Simulation summary

crystal  space group  case  theory  remark  result
USiS  P4/nmm  neutral Si vacancy, 24-atom cell, from the pure elements  DFT-r2SCAN  doubtful: it includes the strain energy of another functional's geometry  energy of formation 1.55 eV
NpPd5Al2  I4/mmm, tetragonal  -  DFT-r2SCAN  not the ground state  density of electronic states g(E) within roughly 0.4 eV on either side of the Fermi level 0.582 states/eV per atom; spin polarization around the Fermi energy 58.62 %; max. atomic spin moment m_s 3.609 Bohr magnetons
(1 1 0)-oriented L21 TaCo2Ga surface  -  4.2 Å film  DFT-r2SCAN  -  magnetization M 0.24 Bohr magnetons per atom
TiTaWAl  F-43m, cubic  -  EAM (force field)  -  atomic volume 17.7 Å³ per atom